{"compound": "orthorhombic NiCoAsP", "space_group": "Pmm2, orthorhombic", "method": "PET-OMat-S (machine-learned potential)", "largest normal-mode wavenumber at the simulation cell's Brillouin-zone center [cm^-1]": 355.4}
{"compound": "orthorhombic In2Al2AsSb3", "space_group": "Cmm2, orthorhombic", "method": "r2SCAN meta-GGA", "largest normal-mode wavenumber at the simulation cell's Brillouin-zone center [cm^-1]": 319.8, "alloy formation enthalpy from the P-43m parent compounds In4AsSb3 and Al4AsSb3 [meV atom⁻¹]": 9.655}
{"compound": "SnGeO4", "space_group": "Pnc2", "method": "DFT (PBEsol)", "largest normal-mode wavenumber at the simulation cell's Brillouin-zone center [cm^-1]": 746.0, "alloy formation enthalpy from the Pbcn parent compounds SnO2 and GeO2 [meV atom⁻¹]": 34.52}
{"compound": "triclinic Zr4Se5S3", "space_group": "P1, triclinic", "method": "GFN1-xTB (tight binding)", "largest normal-mode wavenumber at the simulation cell's Brillouin-zone center [cm^-1]": 310.0, "alloy formation enthalpy from the P21/c parent compounds ZrS2 and ZrSe2 [meV atom⁻¹]": -17.68}